DFT results

* gaseous ScEt3⁺, doublet, cation of: triethylscandium: ωB97X-D3(BJ) shortest distance from the central scandium atom to a ligand carbon atom 2.100 Å, longest center-to-ligand Sc–C distance 2.527 Å, smallest carbon–scandium–carbon angle 115 deg, largest C–Sc–C bond angle 120 deg